Calculated properties

Formula; Space group; System; Method; Remark; Result
YCrWO6; P312; -; DFT-HSE06; -; theoretical band gap 3.81 eV
Bi2 K2 Li2 Sr1; R3̄m; -; G₀W₀@r2SCAN (with r2SCAN's spin-orbit coupling added); -; "theoretical least direct gap by G0W0 with spin-orbit coupling 0.96 eV; theoretical excess of the least direct gap over the band gap by G0W0 with spin-orbit coupling 0.11 eV"
Pd1 Pt3 Se4; P4₂/m; -; DFT-HSE06; -; theoretical least direct gap 1.16 eV
Ag1 Cu2 Sc3 Se6; C2/m; (001) surface; DFT-r2SCAN; may be polar; surface energy 0.45 J/m²
α-Cr₂O₃; -; gap: own, wavelength: 193, thickness: 500; r2SCAN with independent particles and r2SCAN's gap, where absorption reaches 1 per μm; by direct transitions alone, 0.07 eV above the indirect gap; photon energy at which absorption reaches 1 per μm 2.65 eV
O4 Ta1 Ti1; P4̄2₁m; -; DFT-HSE06; -; energy of formation -3.06 eV per atom
RuP4; C2/c; temperature: 300; Boltzmann equation in r2SCAN; -; "mean lattice thermal conductivity at 300 K by the Boltzmann equation in r2SCAN 17.49 W/(m K); lattice thermal conductivity in its worst direction at 300 K by the Boltzmann equation in r2SCAN 16.93 W/(m K); ratio of the best direction's lattice thermal conductivity to the worst's at 300 K by the Boltzmann equation in r2SCAN 1.06; mean width of the phonons, as a share of their frequency, at 300 K by the Boltzmann equation in r2SCAN 0.45 %; share of the lattice thermal conductivity that is tunnelling between modes at 300 K by the Boltzmann equation in r2SCAN 3.48 %"
BaTcO3; Pm-3m; temperature: 300; DFT-HSE06; -; "share of the heat-carrying phonons' scattering that is by four-phonon collisions at 300 K by the Boltzmann equation in HSE06 4.8 %; free path beyond which half of the heat is carried at 300 K by the Boltzmann equation in HSE06 23.0 nm"
B1 Re2 Ta1; Cmcm; gap: HSE06, wavelength: 365, period: 100, width: 30, height: 150; PBEsol, with independent particles; -; "film's refractive index n at 365 nm 3.82; film's extinction coefficient k at 365 nm 3.48"
Mo1 N3 Nd1; Pna2₁; temperature: 300; DFT-r2SCAN; -; "lattice thermal conductivity in its best direction at 300 K by the Boltzmann equation in r2SCAN 5.93 W/(m K); mean lattice thermal conductivity with one isotope of each element at 300 K by the Boltzmann equation in r2SCAN 5.29 W/(m K); share of the heat-carrying phonons' scattering that is by four-phonon collisions at 300 K by the Boltzmann equation in r2SCAN 3.9 %; free path beyond which half of the heat is carried at 300 K by the Boltzmann equation in r2SCAN 58.7 nm; lattice thermal conductivity along a at 300 K by the Boltzmann equation in r2SCAN 4.05 W/(m K); lattice thermal conductivity along b at 300 K by the Boltzmann equation in r2SCAN 5.93 W/(m K)"
Al1 C3 Y3; Pnma; -; DFT-r2SCAN; -; net moment 0.00 μB per atom
Cd1 In2 Li1; P4/mmm; -; DFT-r2SCAN; -; energy of formation -0.19 eV per atom
spinel ZnCo₂O₄; -; temperature: 300, grain: 1000; Boltzmann equation in r2SCAN; -; "mean lattice thermal conductivity at 300 K by the Boltzmann equation in r2SCAN 57.68 W/(m K); lattice thermal conductivity in its worst direction at 300 K by the Boltzmann equation in r2SCAN 57.68 W/(m K); ratio of the best direction's lattice thermal conductivity to the worst's at 300 K by the Boltzmann equation in r2SCAN 1.00; mean width of the phonons, as a share of their frequency, at 300 K by the Boltzmann equation in r2SCAN 0.32 %; share of the lattice thermal conductivity that is tunnelling between modes at 300 K by the Boltzmann equation in r2SCAN 1.18 %; mean lattice thermal conductivity in grains of 1000 nm at 300 K by the Boltzmann equation in r2SCAN 43.84 W/(m K)"
Hf1 Mg6 O10 V2; P2₁/m; -; r2SCANh; -; volume 10.1 Å³ per atom
Sb1 Sc2 Te1; R3̄m; -; r2SCAN+rVV10; -; bulk modulus 70 GPa
rhombohedral LiNbO₃; R3c; -; DFT-r2SCAN; -; net moment 0.00 μB per atom